Relaxed structures from a DFT study of the etch step (*O)2SiF2 + SF4(g) → (*O)SiF3 + *OSF3 (SF4 breaking the Si-O back bond; once the site has reacted with 1 HF) on amorphous SiO2 with 4.1 OH per nm²

They can include metastable forms, forms that only their symmetry keeps from distorting, and reference structures, such as a clean host or a free molecule. Many lattices were held, and may come from another functional. Learned potentials proposed many of the starting structures, and made any amorphous part.

A slab (6 F, 12 H, 59 O, 1 S and 29 Si atoms), relaxed in r2SCAN+rVV10 with the first 34 atoms held:
107
Lattice="12.0481 0 0 -0.1842 12.0409 0 0 0 27.5" pbc="T T F"
H 6.495 8.504 6
H 1.397 2.37 6.221
H 5.891 4.253 6.189
H 11.44 11.547 6.235
O 0.269 11.591 6.618
O 0.771 2.226 6.933
O 8.161 3.645 7.092
H 10.633 4.226 7.212
Si 6.606 3.958 7.436
Si 6.571 8.685 7.449
Si 0.771 0.764 7.654
O 7.192 10.182 7.743
H 2.94 4.14 7.884
Si 9.444 3.98 8.027
O 5.941 2.668 8.148
O 7.549 7.546 8.092
O 5.076 8.57 8.086
O 2.237 0.405 8.21
O 6.488 5.182 8.481
O 9.145 0.083 8.704
O 11.695 0.874 8.784
O 9.067 5.368 8.81
O 3.884 10.753 8.875
O 9.703 2.679 8.951
Si 7.654 6.183 8.968
Si 7.948 10.878 9
Si 3.326 0.06 9.347
Si 10.2 1.178 9.301
Si 4.285 9.267 9.312
O 8.806 9.659 9.647
O 2.968 8.441 9.835
O 6.863 11.426 10.101
O 5.329 9.28 10.562
O 2.308 11.819 10.685
Si 2.926 4.262 9.353
O 2.945 5.862 9.486
Si 5.341 2.527 9.645
O 4.485 1.15 9.665
O 4.299 3.702 10.003
O 1.697 3.568 10.194
O 7.37 6.492 10.526
Si 2.867 7.016 10.585
O 6.584 2.705 10.668
O 10.243 1.013 10.9
Si 9.316 9.566 11.185
O 10.881 9.89 11.345
O 1.466 6.782 11.367
O 4.183 7.017 11.548
Si 1.276 3.222 11.739
Si 7.165 11.535 11.711
O 11.722 2.998 11.839
O 9.012 8.105 11.774
O 9.054 3.09 11.95
Si 4.993 8.395 11.906
Si 7.505 2.575 11.995
Si 7.711 7.162 11.95
O 8.484 10.668 12.027
Si 10.375 2.121 12.081
Si 2.082 0.258 12.165
O 7.619 0.989 12.212
O 2.062 1.884 12.25
O 0.406 11.751 12.375
O 6.434 8.008 12.506
O 1.693 4.502 12.676
Si 11.678 10.368 12.668
Si 1.232 6.06 12.802
O 6.036 11.022 12.761
O 3.988 9.211 12.869
O 0.651 9.168 13.031
O 8.067 6.072 13.065
O 6.761 3.315 13.241
O 2.871 11.622 13.282
O 11.755 6.132 13.366
O 10.408 1.342 13.482
O 2.066 7.014 13.848
H 7.352 3.816 13.864
O 10.675 10.73 13.883
Si 3.467 10.269 13.974
F 3.977 2.879 14.079
Si 1.32 8.409 14.304
Si 6.2 10.986 14.397
Si 10.559 0.149 14.575
Si 8.284 6.195 14.676
Si 11.342 6.548 14.906
O 2.376 9.481 14.902
O 7.234 9.835 14.899
O 4.701 10.68 14.929
O 6.833 0.38 14.974
S 5.178 2.551 15.041
O 9.762 6.788 14.974
O 8.085 4.647 15.12
H 8.107 10.215 15.114
H 7.139 8.046 15.246
O 0.124 7.917 15.292
O 7.166 7.084 15.402
O 9.018 11.95 15.411
O 11.83 0.594 15.488
F 5.303 3.998 15.537
H 8.633 4.113 15.705
F 8.949 2.262 15.777
O 11.692 5.359 15.949
Si 7.999 0.966 15.994
F 4.253 2.042 16.178
H 11.956 0.123 16.315
F 6.74 2.212 16.424
H 0.489 5.369 16.402
F 7.949 0.431 17.484

A slab (6 F, 12 H, 59 O, 1 S and 29 Si atoms), relaxed in r2SCAN+rVV10 with the first 34 atoms held:
107
Lattice="12.0481 0 0 -0.1842 12.0409 0 0 0 27.5" pbc="T T F"
H 6.495 8.504 6
H 1.397 2.37 6.221
H 5.891 4.253 6.189
H 11.44 11.547 6.235
O 0.269 11.591 6.618
O 0.771 2.226 6.933
O 8.161 3.645 7.092
H 10.633 4.226 7.212
Si 6.606 3.958 7.436
Si 6.571 8.685 7.449
Si 0.771 0.764 7.654
O 7.192 10.182 7.743
H 2.94 4.14 7.884
Si 9.444 3.98 8.027
O 5.941 2.668 8.148
O 7.549 7.546 8.092
O 5.076 8.57 8.086
O 2.237 0.405 8.21
O 6.488 5.182 8.481
O 9.145 0.083 8.704
O 11.695 0.874 8.784
O 9.067 5.368 8.81
O 3.884 10.753 8.875
O 9.703 2.679 8.951
Si 7.654 6.183 8.968
Si 7.948 10.878 9
Si 3.326 0.06 9.347
Si 10.2 1.178 9.301
Si 4.285 9.267 9.312
O 8.806 9.659 9.647
O 2.968 8.441 9.835
O 6.863 11.426 10.101
O 5.329 9.28 10.562
O 2.308 11.819 10.685
Si 2.944 4.263 9.352
O 2.96 5.862 9.489
Si 5.345 2.521 9.642
O 4.484 1.15 9.667
O 4.318 3.706 10.006
O 1.723 3.556 10.189
O 7.365 6.48 10.528
O 6.604 2.685 10.647
Si 2.867 7.017 10.586
O 10.249 1.016 10.9
Si 9.299 9.551 11.19
O 1.458 6.782 11.353
O 10.857 9.897 11.356
O 4.178 7.023 11.555
Si 1.297 3.222 11.734
Si 7.161 11.54 11.715
O 11.742 3.01 11.806
O 9.016 8.08 11.767
O 9.079 3.117 11.913
Si 4.994 8.398 11.912
Si 7.546 2.571 11.955
Si 7.708 7.149 11.953
O 8.441 10.623 12.04
Si 10.396 2.141 12.064
Si 2.057 0.254 12.158
O 7.678 0.992 12.198
O 2.074 1.883 12.263
O 0.368 11.777 12.34
O 6.439 8.011 12.503
O 1.706 4.506 12.665
Si 11.648 10.398 12.674
Si 1.217 6.058 12.787
O 6.007 11.105 12.774
O 4.005 9.214 12.887
O 8.05 6.059 13.075
O 0.621 9.201 13.052
O 6.782 3.311 13.193
O 11.736 6.111 13.341
O 2.8 11.579 13.28
O 10.433 1.401 13.48
F 4.818 1.643 13.499
H 7.33 3.834 13.845
O 2.035 7.019 13.835
O 10.647 10.781 13.88
Si 3.434 10.256 13.985
Si 1.281 8.404 14.308
Si 6.14 11.078 14.415
Si 10.494 0.196 14.568
F 4.415 3.638 14.555
Si 8.243 6.176 14.692
S 5.317 2.377 14.768
Si 11.341 6.49 14.898
O 2.36 9.448 14.914
O 7.191 9.961 14.94
O 4.648 10.736 14.932
O 6.716 0.515 15.015
O 9.755 6.653 15.011
O 7.916 4.644 15.146
H 8.062 10.371 15.123
H 7.177 8.106 15.237
O 0.078 7.89 15.276
O 8.894 12 15.292
O 7.179 7.145 15.394
O 11.708 0.62 15.562
F 4.309 1.684 15.722
H 8.448 4.076 15.72
F 8.931 2.272 15.837
O 11.768 5.304 15.914
Si 7.957 0.986 16.118
H 0.581 5.332 16.336
H 11.793 0.133 16.386
F 6.849 2.049 16.788
F 8.086 0.16 17.475

A slab (6 F, 12 H, 59 O, 1 S and 29 Si atoms), relaxed in r2SCAN+rVV10 with the first 34 atoms held:
107
Lattice="12.0481 0 0 -0.1842 12.0409 0 0 0 27.5" pbc="T T F"
H 6.495 8.504 6
H 1.397 2.37 6.221
H 5.891 4.253 6.189
H 11.44 11.547 6.235
O 0.269 11.591 6.618
O 0.771 2.226 6.933
O 8.161 3.645 7.092
H 10.633 4.226 7.212
Si 6.606 3.958 7.436
Si 6.571 8.685 7.449
Si 0.771 0.764 7.654
O 7.192 10.182 7.743
H 2.94 4.14 7.884
Si 9.444 3.98 8.027
O 5.941 2.668 8.148
O 7.549 7.546 8.092
O 5.076 8.57 8.086
O 2.237 0.405 8.21
O 6.488 5.182 8.481
O 9.145 0.083 8.704
O 11.695 0.874 8.784
O 9.067 5.368 8.81
O 3.884 10.753 8.875
O 9.703 2.679 8.951
Si 7.654 6.183 8.968
Si 7.948 10.878 9
Si 3.326 0.06 9.347
Si 10.2 1.178 9.301
Si 4.285 9.267 9.312
O 8.806 9.659 9.647
O 2.968 8.441 9.835
O 6.863 11.426 10.101
O 5.329 9.28 10.562
O 2.308 11.819 10.685
Si 2.954 4.268 9.349
O 2.963 5.866 9.486
Si 5.348 2.521 9.645
O 4.48 1.153 9.665
O 4.328 3.714 10.002
O 1.736 3.56 10.184
O 7.346 6.476 10.523
Si 2.864 7.018 10.586
O 6.594 2.671 10.667
O 10.259 1.023 10.902
Si 9.28 9.536 11.194
O 1.451 6.785 11.348
O 10.831 9.901 11.379
O 4.172 7.023 11.559
Si 1.3 3.233 11.725
Si 7.149 11.538 11.718
O 11.741 3.043 11.768
O 9.008 8.057 11.759
O 9.076 3.13 11.896
Si 7.689 7.14 11.947
Si 4.986 8.4 11.912
Si 10.402 2.173 12.041
Si 7.55 2.558 11.966
O 8.398 10.58 12.059
Si 2.052 0.258 12.154
O 7.73 0.978 12.183
O 2.059 1.886 12.26
O 0.362 11.779 12.33
O 6.432 8.014 12.504
O 1.701 4.513 12.665
Si 11.635 10.411 12.682
Si 1.213 6.065 12.785
O 5.978 11.154 12.777
O 3.994 9.221 12.881
O 8.016 6.042 13.066
O 0.584 9.203 13.081
O 6.803 3.258 13.233
O 11.735 6.115 13.348
O 2.779 11.575 13.281
O 10.48 1.463 13.477
F 4.858 1.514 13.603
O 2.032 7.028 13.827
H 7.372 3.753 13.873
O 10.647 10.843 13.889
Si 3.415 10.252 13.984
Si 1.272 8.401 14.32
Si 6.093 11.122 14.424
Si 10.511 0.256 14.56
F 4.366 3.432 14.682
Si 8.252 6.198 14.667
S 5.381 2.214 14.883
Si 11.288 6.527 14.883
O 9.717 6.839 14.921
O 2.351 9.444 14.916
O 7.129 9.962 14.904
H 8.06 10.223 14.863
O 4.618 10.725 14.941
O 6.641 0.55 15.064
O 8.143 4.63 15.1
O 9.02 0.095 15.167
O 0.091 7.871 15.301
H 7.079 8.025 15.301
O 7.133 7.063 15.425
O 11.614 0.595 15.688
F 4.415 1.502 15.88
O 11.541 5.314 15.924
H 8.264 4.288 15.99
H 0.382 5.118 16.225
Si 8.084 0.755 16.341
F 7.625 2.303 16.378
H 11.245 0.796 16.557
F 7.107 11.822 17.309
F 9.336 1.043 17.365

A slab (6 F, 12 H, 59 O, 1 S and 29 Si atoms), relaxed in r2SCAN+rVV10 with the first 34 atoms held:
107
Lattice="12.0481 0 0 -0.1842 12.0409 0 0 0 27.5" pbc="T T F"
H 6.495 8.504 6
H 1.397 2.37 6.221
H 5.891 4.253 6.189
H 11.44 11.547 6.235
O 0.269 11.591 6.618
O 0.771 2.226 6.933
O 8.161 3.645 7.092
H 10.633 4.226 7.212
Si 6.606 3.958 7.436
Si 6.571 8.685 7.449
Si 0.771 0.764 7.654
O 7.192 10.182 7.743
H 2.94 4.14 7.884
Si 9.444 3.98 8.027
O 5.941 2.668 8.148
O 7.549 7.546 8.092
O 5.076 8.57 8.086
O 2.237 0.405 8.21
O 6.488 5.182 8.481
O 9.145 0.083 8.704
O 11.695 0.874 8.784
O 9.067 5.368 8.81
O 3.884 10.753 8.875
O 9.703 2.679 8.951
Si 7.654 6.183 8.968
Si 7.948 10.878 9
Si 3.326 0.06 9.347
Si 10.2 1.178 9.301
Si 4.285 9.267 9.312
O 8.806 9.659 9.647
O 2.968 8.441 9.835
O 6.863 11.426 10.101
O 5.329 9.28 10.562
O 2.308 11.819 10.685
Si 2.951 4.264 9.35
O 2.961 5.864 9.485
Si 5.348 2.519 9.645
O 4.479 1.151 9.661
O 4.324 3.709 10.001
O 1.727 3.563 10.187
O 7.356 6.474 10.529
Si 2.87 7.017 10.583
O 6.602 2.659 10.652
O 10.265 1.029 10.905
Si 9.271 9.54 11.197
O 1.459 6.789 11.351
O 10.825 9.896 11.387
O 4.179 7.022 11.553
Si 1.3 3.233 11.73
Si 7.151 11.556 11.712
O 11.739 3.043 11.795
O 9.007 8.063 11.766
O 9.065 3.143 11.889
Si 4.991 8.397 11.91
Si 10.384 2.19 12.035
Si 7.53 2.575 11.977
Si 7.693 7.136 11.955
O 8.4 10.594 12.059
Si 2.062 0.261 12.157
O 7.737 0.99 12.184
O 2.054 1.884 12.256
O 0.367 11.771 12.329
O 6.436 8.015 12.507
O 1.704 4.513 12.666
Si 11.65 10.397 12.674
Si 1.23 6.066 12.786
O 5.969 11.161 12.755
O 3.998 9.215 12.881
O 8.031 6.055 13.089
O 0.599 9.196 13.078
O 6.761 3.288 13.2
O 2.79 11.574 13.281
O 11.754 6.123 13.356
O 10.415 1.476 13.486
O 2.054 7.029 13.827
H 7.299 3.769 13.86
O 10.675 10.847 13.908
Si 3.437 10.257 13.98
F 4.692 1.614 14.082
Si 1.296 8.399 14.319
Si 6.093 11.194 14.398
Si 10.779 0.312 14.53
Si 8.266 6.226 14.689
Si 11.313 6.528 14.891
O 9.745 6.844 14.948
O 2.359 9.461 14.917
O 7.215 10.141 14.93
H 8.134 10.435 14.909
O 4.65 10.713 14.938
O 6.62 0.649 14.962
O 8.129 4.675 15.166
O 0.107 0.773 15.251
S 5.619 2.021 15.29
O 0.113 7.879 15.304
H 7.162 8.106 15.281
O 7.174 7.148 15.424
O 9.556 0.19 15.611
F 4.52 3.267 15.573
H 0.502 0.218 15.928
O 11.575 5.314 15.931
H 8.331 4.377 16.056
H 0.419 4.991 16.076
F 4.89 1.214 16.432
F 8.466 2.302 16.753
Si 9.015 0.84 16.962
F 7.689 12.009 17.578
F 10.173 0.941 18.018

A slab (6 F, 12 H, 59 O, 1 S and 29 Si atoms), relaxed in r2SCAN+rVV10 with the first 34 atoms held:
107
Lattice="12.0481 0 0 -0.1842 12.0409 0 0 0 27.5" pbc="T T F"
H 6.495 8.504 6
H 1.397 2.37 6.221
H 5.891 4.253 6.189
H 11.44 11.547 6.235
O 0.269 11.591 6.618
O 0.771 2.226 6.933
O 8.161 3.645 7.092
H 10.633 4.226 7.212
Si 6.606 3.958 7.436
Si 6.571 8.685 7.449
Si 0.771 0.764 7.654
O 7.192 10.182 7.743
H 2.94 4.14 7.884
Si 9.444 3.98 8.027
O 5.941 2.668 8.148
O 7.549 7.546 8.092
O 5.076 8.57 8.086
O 2.237 0.405 8.21
O 6.488 5.182 8.481
O 9.145 0.083 8.704
O 11.695 0.874 8.784
O 9.067 5.368 8.81
O 3.884 10.753 8.875
O 9.703 2.679 8.951
Si 7.654 6.183 8.968
Si 7.948 10.878 9
Si 3.326 0.06 9.347
Si 10.2 1.178 9.301
Si 4.285 9.267 9.312
O 8.806 9.659 9.647
O 2.968 8.441 9.835
O 6.863 11.426 10.101
O 5.329 9.28 10.562
O 2.308 11.819 10.685
Si 2.953 4.268 9.348
O 2.971 5.866 9.49
Si 5.348 2.516 9.645
O 4.478 1.149 9.659
O 4.319 3.703 10.004
O 1.72 3.571 10.177
O 7.351 6.473 10.524
O 6.601 2.644 10.645
Si 2.864 7.019 10.587
O 10.267 1.04 10.906
Si 9.268 9.534 11.2
O 1.45 6.78 11.346
O 10.812 9.911 11.412
O 4.162 7.034 11.572
Si 1.283 3.244 11.715
Si 7.155 11.566 11.708
O 11.725 3.064 11.785
O 9.002 8.057 11.769
O 9.044 3.156 11.881
Si 4.99 8.402 11.915
Si 10.364 2.209 12.033
Si 7.51 2.579 11.987
Si 7.693 7.12 11.955
O 8.375 10.567 12.074
Si 2.057 0.262 12.154
O 7.761 0.99 12.175
O 2.043 1.895 12.253
O 0.369 11.776 12.332
O 6.433 7.997 12.504
O 1.717 4.511 12.665
Si 11.629 10.421 12.707
Si 1.227 6.069 12.79
O 5.972 11.174 12.752
O 4.022 9.246 12.893
O 8.037 6.029 13.071
O 0.575 9.215 13.107
O 6.698 3.26 13.183
O 2.805 11.613 13.294
O 11.754 6.099 13.359
O 10.4 1.515 13.487
O 2.049 7.044 13.818
H 7.208 3.66 13.913
O 10.648 10.893 13.919
Si 3.438 10.279 13.993
Si 1.282 8.406 14.335
H 7.978 9.801 14.32
Si 6.139 11.038 14.377
Si 10.737 0.352 14.562
Si 8.291 6.131 14.675
O 7.128 9.8 14.782
Si 11.301 6.507 14.896
O 9.73 6.849 14.922
O 2.368 9.461 14.913
O 4.657 10.753 14.947
O 6.914 0.354 15.036
F 4.53 2.142 15.018
O 8.258 4.559 15.089
S 2.984 2.581 15.199
O 0.096 0.661 15.295
F 3.411 4.065 15.293
O 0.103 7.859 15.306
H 7.054 7.893 15.352
H 0.298 1.584 15.507
O 7.144 6.935 15.466
O 9.517 0.306 15.625
F 1.321 3.166 15.561
H 0.251 4.696 15.838
O 11.548 5.295 15.928
H 8.309 4.262 16.001
Si 8.049 0.664 16.13
F 7.96 2.197 16.496
F 3.044 2.171 16.694
F 7.573 11.916 17.456

A slab (6 F, 12 H, 59 O, 1 S and 29 Si atoms), relaxed in r2SCAN+rVV10 with the first 34 atoms held:
107
Lattice="12.0481 0 0 -0.1842 12.0409 0 0 0 27.5" pbc="T T F"
H 6.495 8.504 6
H 1.397 2.37 6.221
H 5.891 4.253 6.189
H 11.44 11.547 6.235
O 0.269 11.591 6.618
O 0.771 2.226 6.933
O 8.161 3.645 7.092
H 10.633 4.226 7.212
Si 6.606 3.958 7.436
Si 6.571 8.685 7.449
Si 0.771 0.764 7.654
O 7.192 10.182 7.743
H 2.94 4.14 7.884
Si 9.444 3.98 8.027
O 5.941 2.668 8.148
O 7.549 7.546 8.092
O 5.076 8.57 8.086
O 2.237 0.405 8.21
O 6.488 5.182 8.481
O 9.145 0.083 8.704
O 11.695 0.874 8.784
O 9.067 5.368 8.81
O 3.884 10.753 8.875
O 9.703 2.679 8.951
Si 7.654 6.183 8.968
Si 7.948 10.878 9
Si 3.326 0.06 9.347
Si 10.2 1.178 9.301
Si 4.285 9.267 9.312
O 8.806 9.659 9.647
O 2.968 8.441 9.835
O 6.863 11.426 10.101
O 5.329 9.28 10.562
O 2.308 11.819 10.685
Si 2.946 4.279 9.348
O 2.982 5.876 9.483
Si 5.343 2.521 9.647
O 4.481 1.149 9.66
O 4.309 3.703 10.002
O 1.709 3.603 10.186
O 7.332 6.473 10.518
Si 2.866 7.021 10.59
O 6.568 2.67 10.691
O 10.261 1.04 10.906
Si 9.272 9.519 11.196
O 1.456 6.771 11.348
O 10.82 9.887 11.401
O 4.164 7.037 11.575
Si 1.264 3.261 11.718
Si 7.158 11.543 11.707
O 11.705 3.079 11.776
O 8.995 8.042 11.754
O 9.034 3.151 11.884
Si 4.988 8.408 11.917
Si 10.361 2.208 12.034
Si 7.517 2.56 12.005
Si 7.682 7.113 11.951
Si 2.045 0.27 12.148
O 8.389 10.561 12.069
O 7.749 0.974 12.173
O 2.015 1.901 12.232
O 0.358 11.777 12.319
O 6.431 8.004 12.505
O 1.679 4.516 12.693
Si 11.633 10.413 12.692
O 5.98 11.143 12.748
Si 1.213 6.087 12.804
O 4.014 9.258 12.885
O 8.008 6.006 13.055
O 0.595 9.226 13.101
O 6.879 3.238 13.324
O 11.737 6.177 13.348
O 2.791 11.627 13.293
O 10.405 1.511 13.488
H 6.001 2.95 13.613
O 2.056 7.057 13.819
O 10.637 10.884 13.893
Si 3.436 10.294 13.986
F 4.423 2.22 14.095
Si 1.3 8.421 14.336
H 7.992 9.769 14.434
Si 6.143 11.021 14.374
Si 10.734 0.333 14.551
Si 8.336 6.182 14.645
O 9.693 7.084 14.775
O 7.104 9.78 14.817
Si 11.239 6.628 14.863
O 2.378 9.479 14.917
O 4.656 10.766 14.938
O 6.916 0.352 14.999
H 8.152 3.983 14.992
S 3.059 2.416 15.133
O 0.109 0.594 15.276
O 8.7 4.731 15.263
H 6.943 7.819 15.294
O 0.123 7.9 15.318
O 7.121 6.878 15.438
F 3.613 3.823 15.47
O 9.516 0.301 15.618
H 0.249 1.378 15.816
O 11.447 5.415 15.909
H 10.662 4.857 16.008
Si 8.048 0.732 16.075
F 3.817 1.546 16.169
F 7.977 2.291 16.28
F 1.864 2.664 16.273
F 7.735 0.066 17.459

A slab (6 F, 12 H, 59 O, 1 S and 29 Si atoms), relaxed in r2SCAN+rVV10 with the first 34 atoms held:
107
Lattice="12.0481 0 0 -0.1842 12.0409 0 0 0 27.5" pbc="T T F"
H 6.495 8.504 6
H 1.397 2.37 6.221
H 5.891 4.253 6.189
H 11.44 11.547 6.235
O 0.269 11.591 6.618
O 0.771 2.226 6.933
O 8.161 3.645 7.092
H 10.633 4.226 7.212
Si 6.606 3.958 7.436
Si 6.571 8.685 7.449
Si 0.771 0.764 7.654
O 7.192 10.182 7.743
H 2.94 4.14 7.884
Si 9.444 3.98 8.027
O 5.941 2.668 8.148
O 7.549 7.546 8.092
O 5.076 8.57 8.086
O 2.237 0.405 8.21
O 6.488 5.182 8.481
O 9.145 0.083 8.704
O 11.695 0.874 8.784
O 9.067 5.368 8.81
O 3.884 10.753 8.875
O 9.703 2.679 8.951
Si 7.654 6.183 8.968
Si 7.948 10.878 9
Si 3.326 0.06 9.347
Si 10.2 1.178 9.301
Si 4.285 9.267 9.312
O 8.806 9.659 9.647
O 2.968 8.441 9.835
O 6.863 11.426 10.101
O 5.329 9.28 10.562
O 2.308 11.819 10.685
Si 2.959 4.268 9.348
O 2.976 5.867 9.488
Si 5.352 2.514 9.647
O 4.479 1.149 9.658
O 4.326 3.704 10.005
O 1.726 3.572 10.176
O 7.351 6.473 10.523
O 6.606 2.637 10.65
Si 2.864 7.018 10.586
O 10.27 1.039 10.906
Si 9.269 9.53 11.197
O 1.451 6.776 11.345
O 10.814 9.911 11.394
O 4.165 7.032 11.569
Si 1.288 3.244 11.712
Si 7.156 11.563 11.708
O 11.729 3.069 11.778
O 9.007 8.053 11.768
O 9.052 3.148 11.897
Si 4.992 8.4 11.914
Si 10.377 2.206 12.034
Si 7.516 2.571 11.993
Si 7.695 7.118 11.953
O 8.372 10.558 12.075
Si 2.062 0.267 12.156
O 7.774 0.983 12.178
O 2.045 1.897 12.251
O 0.368 11.784 12.333
O 6.437 7.999 12.501
O 1.721 4.514 12.663
Si 11.634 10.42 12.686
Si 1.23 6.073 12.794
O 5.971 11.18 12.753
O 4.028 9.236 12.9
O 8.031 6.025 13.069
O 0.585 9.22 13.086
O 6.705 3.249 13.192
O 2.801 11.595 13.281
O 11.76 6.11 13.369
O 10.446 1.505 13.487
O 2.056 7.057 13.808
H 7.214 3.652 13.921
O 10.64 10.874 13.899
Si 3.443 10.281 13.99
Si 1.288 8.414 14.319
H 7.965 9.795 14.277
Si 6.138 11.042 14.377
Si 10.738 0.333 14.551
F 4.124 2.025 14.615
F 4.133 4.264 14.681
Si 8.287 6.136 14.671
O 7.135 9.806 14.774
Si 11.298 6.53 14.9
O 9.725 6.857 14.911
O 2.36 9.477 14.913
O 4.66 10.749 14.949
O 6.915 0.353 15.045
S 3.078 3.205 15.08
O 8.253 4.567 15.094
O 0.086 0.723 15.288
O 0.104 7.888 15.295
H 7.052 7.904 15.334
O 7.141 6.946 15.457
O 9.523 0.269 15.618
F 2.14 4.53 15.711
H 0.379 0.16 16.009
H 8.354 4.267 16.001
H 0.384 4.974 16.031
O 11.539 5.336 15.954
Si 8.061 0.654 16.128
F 7.998 2.189 16.486
F 3.484 2.924 16.559
F 7.594 11.917 17.463

A slab (6 F, 12 H, 59 O, 1 S and 29 Si atoms), relaxed in r2SCAN+rVV10 with the first 34 atoms held:
107
Lattice="12.0481 0 0 -0.1842 12.0409 0 0 0 27.5" pbc="T T F"
H 6.495 8.504 6
H 1.397 2.37 6.221
H 5.891 4.253 6.189
H 11.44 11.547 6.235
O 0.269 11.591 6.618
O 0.771 2.226 6.933
O 8.161 3.645 7.092
H 10.633 4.226 7.212
Si 6.606 3.958 7.436
Si 6.571 8.685 7.449
Si 0.771 0.764 7.654
O 7.192 10.182 7.743
H 2.94 4.14 7.884
Si 9.444 3.98 8.027
O 5.941 2.668 8.148
O 7.549 7.546 8.092
O 5.076 8.57 8.086
O 2.237 0.405 8.21
O 6.488 5.182 8.481
O 9.145 0.083 8.704
O 11.695 0.874 8.784
O 9.067 5.368 8.81
O 3.884 10.753 8.875
O 9.703 2.679 8.951
Si 7.654 6.183 8.968
Si 7.948 10.878 9
Si 3.326 0.06 9.347
Si 10.2 1.178 9.301
Si 4.285 9.267 9.312
O 8.806 9.659 9.647
O 2.968 8.441 9.835
O 6.863 11.426 10.101
O 5.329 9.28 10.562
O 2.308 11.819 10.685
Si 2.949 4.263 9.352
O 2.962 5.862 9.493
Si 5.348 2.517 9.645
O 4.479 1.149 9.659
O 4.321 3.705 10.002
O 1.722 3.565 10.19
O 7.355 6.475 10.524
O 6.605 2.643 10.642
Si 2.863 7.019 10.586
O 10.26 1.034 10.904
Si 9.272 9.535 11.198
O 1.449 6.793 11.349
O 10.815 9.918 11.407
O 4.165 7.032 11.568
Si 1.287 3.236 11.732
Si 7.157 11.566 11.706
O 11.728 3.039 11.799
O 9.009 8.059 11.772
O 9.044 3.151 11.888
Si 4.994 8.398 11.913
Si 10.361 2.196 12.039
Si 7.508 2.577 11.989
Si 7.699 7.12 11.954
O 8.378 10.567 12.075
Si 2.067 0.269 12.156
O 7.755 0.988 12.178
O 2.06 1.894 12.262
O 0.377 11.783 12.34
O 6.439 7.999 12.501
O 1.69 4.519 12.669
Si 11.639 10.424 12.698
Si 1.213 6.073 12.785
O 5.975 11.171 12.753
O 4.034 9.233 12.905
O 8.038 6.028 13.071
O 0.589 9.216 13.087
O 6.682 3.245 13.183
O 2.816 11.596 13.281
O 11.737 6.131 13.351
O 10.37 1.485 13.484
O 2.037 7.036 13.825
H 7.172 3.651 13.923
O 10.669 10.877 13.927
Si 3.441 10.273 13.993
Si 1.284 8.409 14.321
H 7.995 9.812 14.298
Si 6.149 11.033 14.373
Si 10.732 0.344 14.564
Si 8.267 6.132 14.678
O 7.155 9.811 14.778
Si 11.294 6.535 14.888
O 9.719 6.823 14.938
O 2.367 9.458 14.911
O 4.666 10.748 14.948
O 6.884 0.356 15.059
O 8.2 4.566 15.103
O 0.043 0.838 15.273
O 0.094 7.888 15.297
H 7.064 7.928 15.326
O 7.136 6.969 15.453
O 9.498 0.246 15.614
H 0.654 0.278 15.761
O 11.576 5.33 15.931
S 3.739 1.415 15.996
F 4.816 2.658 15.971
H 8.228 4.266 16.015
Si 8.049 0.655 16.133
H 0.428 5.047 16.107
F 2.582 0.161 16.253
F 7.995 2.19 16.483
F 2.723 2.364 16.706
F 4.502 0.833 17.219
F 7.563 11.927 17.469

A slab (6 F, 12 H, 59 O, 1 S and 29 Si atoms), relaxed in r2SCAN+rVV10 with the first 34 atoms held:
107
Lattice="12.0481 0 0 -0.1842 12.0409 0 0 0 27.5" pbc="T T F"
H 6.495 8.504 6
H 1.397 2.37 6.221
H 5.891 4.253 6.189
H 11.44 11.547 6.235
O 0.269 11.591 6.618
O 0.771 2.226 6.933
O 8.161 3.645 7.092
H 10.633 4.226 7.212
Si 6.606 3.958 7.436
Si 6.571 8.685 7.449
Si 0.771 0.764 7.654
O 7.192 10.182 7.743
H 2.94 4.14 7.884
Si 9.444 3.98 8.027
O 5.941 2.668 8.148
O 7.549 7.546 8.092
O 5.076 8.57 8.086
O 2.237 0.405 8.21
O 6.488 5.182 8.481
O 9.145 0.083 8.704
O 11.695 0.874 8.784
O 9.067 5.368 8.81
O 3.884 10.753 8.875
O 9.703 2.679 8.951
Si 7.654 6.183 8.968
Si 7.948 10.878 9
Si 3.326 0.06 9.347
Si 10.2 1.178 9.301
Si 4.285 9.267 9.312
O 8.806 9.659 9.647
O 2.968 8.441 9.835
O 6.863 11.426 10.101
O 5.329 9.28 10.562
O 2.308 11.819 10.685
Si 2.962 4.266 9.347
O 2.959 5.864 9.482
Si 5.35 2.517 9.648
O 4.477 1.153 9.658
O 4.337 3.717 10
O 1.743 3.546 10.172
O 7.34 6.469 10.525
Si 2.862 7.015 10.582
O 6.598 2.631 10.665
O 10.266 1.04 10.907
Si 9.247 9.529 11.205
O 1.451 6.784 11.346
O 10.787 9.908 11.433
O 4.178 7.015 11.547
O 11.732 3.081 11.749
Si 1.301 3.234 11.712
Si 7.137 11.562 11.708
O 8.994 8.046 11.76
O 9.051 3.157 11.881
Si 4.981 8.393 11.907
Si 10.384 2.227 12.01
Si 7.523 2.566 11.995
Si 7.677 7.126 11.952
O 8.346 10.554 12.079
Si 2.061 0.249 12.162
O 7.771 0.979 12.197
O 2.016 1.873 12.255
O 0.371 11.742 12.324
O 6.428 8.017 12.508
O 1.713 4.508 12.649
Si 11.621 10.402 12.716
O 5.921 11.209 12.725
Si 1.22 6.056 12.784
O 3.982 9.209 12.871
O 8.006 6.044 13.085
O 6.751 3.248 13.226
O 0.521 9.18 13.15
O 11.741 6.097 13.342
O 2.8 11.567 13.283
O 10.45 1.547 13.479
O 2.042 7.027 13.813
H 7.273 3.759 13.874
O 10.66 10.946 13.936
Si 3.411 10.23 13.986
F 4.223 2.217 14.27
Si 1.266 8.364 14.356
Si 6.031 11.253 14.363
Si 10.967 0.427 14.498
H 8.119 10.435 14.505
Si 8.245 6.244 14.683
O 6.329 0.748 14.895
Si 11.301 6.466 14.892
O 9.735 6.836 14.895
O 2.344 9.429 14.921
O 7.247 10.328 14.906
O 4.641 10.669 14.935
O 0.399 0.627 15.098
O 8.109 4.719 15.242
O 0.111 7.797 15.343
H 7.16 8.14 15.305
Si 5.237 1.81 15.393
O 7.158 7.179 15.414
H 0.569 1.466 15.541
O 9.809 0.366 15.745
H 11.197 4.434 15.918
O 11.672 5.277 15.911
F 5.938 3.095 15.97
H 7.586 4.551 16.031
F 10.796 2.505 16.166
F 4.385 1.219 16.574
F 8.529 2.27 16.572
S 9.673 1.28 16.978
F 8.547 0.287 17.623
